compound & symmetry & system & functional & result \\
\hline
zircon-type YPO4 & - & neutral V_Y, in the yttrium-rich limit & r2SCAN & unrelaxed formation energy 17.43 eV; change of net moment 3 μB \\
Zr2NiP & P21/m, #11 & neutral V_Ni, in the nickel-rich limit & r2SCAN & unrelaxed formation energy 1.88 eV \\
CsCl-type CoSi & Pm-3m & neutral Co vacancy, Co-rich & r2SCAN & unrelaxed formation energy 0.88 eV; change of net moment -1.5 μB \\
cuprite Cu2O & - & neutral V_Cu, in the copper-rich limit & r2SCAN & unrelaxed formation energy 0.66 eV \\
TiW & Amm2, #38 & neutral V_W, 2b site (0.5, 0, 0.74), under W-rich conditions & r2SCAN & unrelaxed formation energy 3.58 eV; change of net moment 0.0 μB \\
MgP2O6 & C2/c, #15 & neutral V_P, 8f site at (0.2, 0.01, 0.7), P-rich conditions & r2SCAN & unrelaxed formation energy 15.98 eV; change of net moment 1 μB \\
BaNi2Al9 & P6/mmm & neutral Ba vacancy, Ba-rich & r2SCAN & unrelaxed formation energy 2.16 eV; change of net moment 0.0 μB \\
L12 Fe3Ga & - & neutral V_Ga, in the gallium-rich limit & r2SCAN & unrelaxed formation energy 2.73 eV; change of net moment 2.1 μB \\